the study of a defect (r²SCAN, against HSE06's band edges) gives Sb incorporated on the Bi sublattice (Sb_Bi) in orthorhombic bismuth orthotantalate a defect's formation energy in mid-gap, under the growth that favours it of -0.16 eV.
the study of a defect (r²SCAN, against HSE06's band edges, with one trapped carrier's self-interaction removed) gives K incorporated on the Ba sublattice (K_Ba) in BaGa(BO3)F2 (P63/m) a defect's formation energy in mid-gap, under the growth that favours it of -0.13 eV.
the study of a defect (r²SCAN+rVV10, against HSE06's band edges) predicts that As incorporated on the Se sublattice (As_Se) in K6HgSe4 (P63mc) has a defect's formation energy in mid-gap, under the growth that favours it of 1.30 eV.
the study of a defect (r²SCAN, against HSE06's band edges) predicts that P incorporated on the Se sublattice (P_Se) in ordered BeTe0.75Se0.25 (P-4m2) has a defect's formation energy in mid-gap, under the growth that favours it of -0.03 eV.
the study of a defect (r²SCAN, against HSE06's band edges) gives a Cl interstitial (Cl_i) in zinc orthosilicate-II a defect's formation energy in mid-gap, under the growth that favours it of 4.78 eV and an interstitial's formation energy in mid-gap, from its element of 3.58 eV.
the study of a defect (r²SCAN, against HSE06's band edges) gives interstitial Se in In4Sn3O12 (P-1) a defect's formation energy in mid-gap, under the growth that favours it of 1.41 eV and an interstitial's formation energy in mid-gap, from its element of 1.41 eV.
the study of a defect (r²SCAN+rVV10, against HSE06's band edges) gives a S interstitial (S_i) in dibismuth triselenide (C2/m) a defect's formation energy in mid-gap, under the growth that favours it of 1.50 eV and an interstitial's formation energy in mid-gap, from its element of 0.95 eV.
the study of a defect (r²SCAN, against HSE06's band edges) predicts that Li incorporated on the In sublattice (Li_In) in In6MoO12 (R-3) has a defect's formation energy in mid-gap, under the growth that favours it of 2.48 eV.
the study of a defect (r²SCAN, against HSE06's band edges) gives Cu incorporated on the Ti sublattice (Cu_Ti) in Zn2Ti3O8 (P63mc) a defect's formation energy in mid-gap, under the growth that favours it of 1.24 eV.
the study of a defect (r²SCAN+rVV10, against HSE06's band edges) gives a P interstitial (P_i) in chalcopyrite CdSnSb2 a defect's formation energy in mid-gap, under the growth that favours it of 2.41 eV and an interstitial's formation energy in mid-gap, from its element of 2.18 eV.
the study of a defect (r²SCAN, against HSE06's band edges) gives vanadium incorporated on the In sublattice in ordered In0.25Al0.75As (P-43m) a defect's formation energy in mid-gap, under the growth that favours it of 1.27 eV.
the study of a defect (r²SCAN, against HSE06's band edges, with one trapped carrier's self-interaction removed) gives Sn incorporated on the As sublattice (Sn_As) in ZnAlAsSe (R3m) a defect's formation energy in mid-gap, under the growth that favours it of 1.49 eV.
the study of a defect (r²SCAN, against HSE06's band edges) predicts that Pt incorporated on the Si sublattice (Pt_Si) in ordered MgGe0.5Si0.5N2 (Pmn21) has a defect's formation energy in mid-gap, under the growth that favours it of 6.85 eV.
the study of a defect (r²SCAN, against HSE06's band edges, with one trapped carrier's self-interaction removed) predicts that Ag incorporated on the Cd sublattice (Ag_Cd) in CdGaON (Pca21) has a defect's formation energy in mid-gap, under the growth that favours it of 2.76 eV.
the study of a defect (r²SCAN+rVV10, against HSE06's band edges, with one trapped carrier's self-interaction removed) gives Zr incorporated on the Nb sublattice (Zr_Nb) in K2CuNbSe4 (Fddd) a defect's formation energy in mid-gap, under the growth that favours it of 0.74 eV.
the study of a defect (r²SCAN, against HSE06's band edges) gives Pt incorporated on the Zr sublattice (Pt_Zr) in baddeleyite (zirconium(IV) oxide) a defect's formation energy in mid-gap, under the growth that favours it of 1.60 eV.